Simulation summary

r²SCAN gives a Zn atom (bonded to 4 O; 3.76 Å from the defect) at an O vacancy holding two H (charge +2; as one H on metal and a hydroxyl; the missing O was bonded to 2 Ga and 2 Zn; nearest metals Ga at 1.8 Å, Zn at 2.6 Å, Zn at 2.9 Å, Ga at 3.0 Å and Zn at 3.1 Å) in Ga-Zn-O in the amorphous phase (Ga:Zn at. ratio 1:1) (remark: not checked against measurements; a learned potential made the glass; without the cell's charged background, about 0.2 eV higher per unit of positive charge; with the core hole its sign may differ) an initial-state chemical shift of the Zn 1s binding energy from its mean in the defect-free film of -0.12 eV and a Zn 1s binding energy shift in the initial-state approximation, relative to the same atom without the defect of 0.01 eV.

r²SCAN predicts that a Zn atom (bonded to 4 O and 1 H; to 5 O without the defect; 2.07 Å from the defect) at an O vacancy holding one H (charge +1; as H on metal; the missing O was bonded to 1 Ga and 3 Zn; nearest metals Ga at 1.7 Å, Zn at 2.1 Å, Zn at 2.4 Å, Zn at 2.8 Å and Zn at 3.3 Å) in amorphous phase of In-Ga-Zn-O with 1:3:6 cation stoichiometry (remark: not checked against measurements; a learned potential made the glass; without the cell's charged background, about 0.2 eV higher per unit of positive charge; with the core hole its sign may differ) has an initial-state chemical shift of the Zn 1s binding energy from its mean in the defect-free film of 0.81 eV and a Zn 1s binding energy shift in the initial-state approximation, relative to the same atom without the defect of 0.42 eV.

r²SCAN predicts that a Zn atom (neighbours O at 1.91, 2.01 and 2.05 Å; H at 1.67 Å; nearest metal Zn at 2.66 Å; 1.67 Å from the defect) at an O vacancy holding one H (charge -1; as H on metal; the missing O was bonded to 2 In and 2 Zn; nearest metals In at 1.3 Å, In at 1.7 Å, In at 2.8 Å, Zn at 3.8 Å and Ga at 3.8 Å) in amorphous In-Ga-Zn oxide (In:Ga:Zn = 3:1:2) (remark: not checked against measurements; a learned potential made the glass; metals trap two of the electrons, and in HSE06 such forms are almost never as stable as charge +1; without the cell's charged background, about 0.2 eV higher per unit of positive charge; with the core hole its sign may differ) has an initial-state chemical shift of the Zn 1s binding energy from its mean in the defect-free film of 0.54 eV and a Zn 1s binding energy shift in the initial-state approximation, relative to the same atom without the defect of 0.42 eV.

r²SCAN gives a Zn atom (bonded to 4 O; 3.76 Å from the defect) at interstitial H (charge -1; as H on metal; nearest metals In at 1.8 Å, Zn at 2.1 Å, In at 2.6 Å, Zn at 2.8 Å and In at 3.0 Å) in amorphous phase of In-Ga-Zn-O with 4:1:1 cation stoichiometry (remark: not checked against measurements; a learned potential made the glass; usually not the lowest form at this charge; without the cell's charged background, about 0.2 eV higher per unit of positive charge; with the core hole its sign may differ) an initial-state chemical shift of the Zn 1s binding energy from its mean in the defect-free film of 0.21 eV and a Zn 1s binding energy shift in the initial-state approximation, relative to the same atom without the defect of -0.01 eV.

r²SCAN gives a Zn atom (bonded to 4 O; 2.47 Å from the defect) at interstitial H (charge +1; as a hydroxyl; nearest metals Zn at 2.5 Å, Zn at 2.6 Å, Zn at 2.6 Å, In at 2.7 Å and In at 3.2 Å) in low-density amorphous structure of InGaZnO4 at 5.24 grams per cubic centimetre (remark: not checked against measurements; a learned potential made the glass; includes a lasting rearrangement of the glass; without the cell's charged background, about 0.2 eV higher per unit of positive charge; with the core hole its sign may differ) an initial-state chemical shift of the Zn 1s binding energy from its mean in the defect-free film of -0.42 eV and a Zn 1s binding energy shift in the initial-state approximation, relative to the same atom without the defect of 0.00 eV.

r²SCAN predicts that a Zn atom (bonded to 3 O; to 4 O without the defect; 2.19 Å from the defect) at an O vacancy (charge 0; the missing O was bonded to 1 In and 2 Zn; nearest metals In at 1.8 Å, Zn at 1.8 Å, Zn at 2.2 Å, Zn at 2.8 Å and In at 3.4 Å) in amorphous phase of In-Ga-Zn-O with 1:1:2 cation stoichiometry (remark: not checked against measurements; a learned potential made the glass; with the core hole its sign may differ) has an initial-state chemical shift of the Zn 1s binding energy from its mean in the defect-free film of 0.51 eV and a Zn 1s binding energy shift in the initial-state approximation, relative to the same atom without the defect of 0.59 eV.

r²SCAN predicts that a Zn atom (bonded to 4 O; 3.38 Å from the defect) at an O vacancy (charge 0; the missing O was bonded to 2 Ga and 1 Zn; nearest metals Ga at 1.4 Å, Ga at 1.6 Å, Zn at 1.7 Å, Zn at 3.3 Å and Zn at 3.4 Å) in Ga-Zn-O in the amorphous phase (Ga:Zn at. ratio 1:5) (remark: not checked against measurements; a learned potential made the glass; with the core hole its sign may differ) has an initial-state chemical shift of the Zn 1s binding energy from its mean in the defect-free film of -0.41 eV and a Zn 1s binding energy shift in the initial-state approximation, relative to the same atom without the defect of -0.02 eV.

r²SCAN predicts that a Zn atom (bonded to 5 O; 3.45 Å from the defect) at an O vacancy (charge +2; the missing O was bonded to 2 In and 2 Zn; nearest metals Zn at 2.0 Å, Zn at 2.4 Å, In at 2.4 Å, In at 2.7 Å and Zn at 3.0 Å) in amorphous phase of In-Ga-Zn-O with 5:1:6 cation stoichiometry (remark: not checked against measurements; a learned potential made the glass; without the cell's charged background, about 0.2 eV higher per unit of positive charge; with the core hole its sign may differ) has an initial-state chemical shift of the Zn 1s binding energy from its mean in the defect-free film of -0.20 eV and a Zn 1s binding energy shift in the initial-state approximation, relative to the same atom without the defect of -0.10 eV.

r²SCAN predicts that a Zn atom (bonded to 4 O; 2.42 Å from the defect) at interstitial H (charge +1; as a hydroxyl; nearest metals Zn at 2.3 Å, Zn at 2.4 Å, In at 2.7 Å, In at 2.8 Å and Ga at 2.9 Å) in amorphous phase of In-Ga-Zn-O with 4:2:3 cation stoichiometry (remark: not checked against measurements; a learned potential made the glass; the structure isn't a minimum in HSE06; includes a lasting rearrangement of the glass; without the cell's charged background, about 0.2 eV higher per unit of positive charge; with the core hole its sign may differ) has an initial-state chemical shift of the Zn 1s binding energy from its mean in the defect-free film of -0.13 eV and a Zn 1s binding energy shift in the initial-state approximation, relative to the same atom without the defect of -0.08 eV.

r²SCAN predicts that a Zn atom (bonded to 4 O; 3.96 Å from the defect) at interstitial H (charge -1; as H on metal; nearest metals Zn at 1.7 Å, In at 1.8 Å, Zn at 2.6 Å, Zn at 3.1 Å and Ga at 3.2 Å) in amorphous In-Ga-Zn oxide (In:Ga:Zn = 5:1:3) (remark: not checked against measurements; a learned potential made the glass; usually not the lowest form at this charge; without the cell's charged background, about 0.2 eV higher per unit of positive charge; with the core hole its sign may differ) has an initial-state chemical shift of the Zn 1s binding energy from its mean in the defect-free film of 0.30 eV and a Zn 1s binding energy shift in the initial-state approximation, relative to the same atom without the defect of 0.02 eV.

r²SCAN gives a Zn atom (with a share of the trapped electrons; neighbours O at 2.02, 2.10 and 2.18 Å; nearest metal Zn at 2.57 Å; 1.58 Å from the defect) at an O vacancy (charge 0; the missing O was bonded to 2 In and 2 Zn; nearest metals Zn at 1.6 Å, Zn at 1.9 Å, In at 2.1 Å, In at 2.5 Å and Ga at 3.4 Å) in amorphous phase of In-Ga-Zn-O with 2:1:1 cation stoichiometry (remark: not checked against measurements; a learned potential made the glass; with the core hole its sign may differ) an initial-state chemical shift of the Zn 1s binding energy from its mean in the defect-free film of 1.10 eV and a Zn 1s binding energy shift in the initial-state approximation, relative to the same atom without the defect of 0.64 eV.

r²SCAN predicts that a Zn atom (bonded to 5 O; 3.97 Å from the defect) at interstitial H (charge +1; as a hydroxyl; nearest metals Ga at 2.5 Å, Zn at 2.5 Å, Zn at 2.6 Å, Zn at 2.7 Å and In at 2.8 Å) in amorphous phase of In-Ga-Zn-O with 1:1:4 cation stoichiometry (remark: not checked against measurements; a learned potential made the glass; without the cell's charged background, about 0.2 eV higher per unit of positive charge; with the core hole its sign may differ) has an initial-state chemical shift of the Zn 1s binding energy from its mean in the defect-free film of -0.09 eV and a Zn 1s binding energy shift in the initial-state approximation, relative to the same atom without the defect of 0.04 eV.